Simulation summary

DFT-r2SCAN gives GaZnPt2La (space group I-4m2, tetragonal) a volume of 19.7 Å³/atom.

r2SCAN+rVV10 predicts that Ba4As (space group Cm) has a states at the Fermi level per eV per atom of its element (Ba 5d) of 0.37, a states at the Fermi level per eV per atom of its element (As 4s) of 0.007 and a states at the Fermi level per eV per atom of its element (As 4p) of 0.11.